Within DFT-LDA, In4GaAsP4 in Imm2 is found to have an E$_{f}$ of -0.23 eV per atom.

InAl2S3 in C2/m was studied in r²SCAN+D4 (remark: doubtful: it includes the strain energy of another functional's geometry), where its E$_{f}$ equals -0.91 eV per atom.

Ge1 Si1 Sn1 in No. 164 was studied in AM05, where its E$_{f}$ equals 0.10 eV per atom.

Within LAK, LiHfPtIn in F-43m is found to have an E$_{f}$ of -0.81 eV per atom.

Within DFT (PBEsol), Cd4 S1 Te4 Zn1 in No. 8 is found to have an E$_{f}$ of -0.43 eV per atom.

Within DFT (PBEsol), Br1 H2 K3 in No. 164 is found to have an E$_{f}$ of -0.74 eV per atom.

the copper silver oxide Cu$_{3}$Ag$_{3}$O$_{2}$ in No. 1 was studied in optB88-vdW, where its E$_{f}$ equals -0.23 eV per atom.

Within r2SCAN meta-GGA, NaAsH2 in Cm is found to have an E$_{f}$ of -0.19 eV per atom.

the Co-Ni-Fe compound CoNi$_{2}$Fe$_{3}$ in No. 12 was studied in DFT (PBEsol), where its E$_{f}$ equals -0.01 eV per atom.

CdAg6Al in P4/mmm was studied in r2SCAN meta-GGA, where its E$_{f}$ equals -0.04 eV per atom.

Within DFT-LDA, C2 Ge3 Pb5 in No. 8 is found to have an E$_{f}$ of 0.80 eV per atom.

CrMo2Fe6Si3 in Immm was studied in SevenNet-0 (machine-learned potential) (remark: doubtful: it relaxed to a cell whose proportions differ from the given one's by over 8%), where its E$_{f}$ equals -0.39 eV per atom.

Na3 S1 Se3 Ta1 in No. 8 was studied in DFT (PBEsol), where its E$_{f}$ equals -0.94 eV per atom.

the niobium sulfide Nb$_{2}$S$_{5}$ in No. 12 was studied in DFT (PBEsol), where its E$_{f}$ equals -0.65 eV per atom.

Within SG4, the calcium rhodium gallium germanide CaRh$_{2}$GaGe in No. 107 is found to have an E$_{f}$ of -0.76 eV per atom.

Within HSE06 hybrid DFT, Cu3Au-type Pt$_{3}$Pb is found to have an E$_{f}$ of -0.26 eV per atom.